| Formula | Space group | Case | Theory | Remark | Result |
|---|---|---|---|---|---|
| rhombohedral La2Ge2Se | No. 166 | +2.25% shear strain between [0001] and [11-20] | r2SCAN-L | doubtful: the cell isn't fully relaxed | average DOS within approximately ±0.2 eV of the Fermi level 0.370 states/eV per atom; strain energy 1.692 meV atom⁻¹; σ_shear 0.956 GPa |
| AlNiCu4 | P4/mmm | - | LDA | doubtful: it relaxed to a cell whose proportions differ from the given one's by over 8% | average DOS within approximately ±0.2 eV of the Fermi level 0.444 states/eV per atom |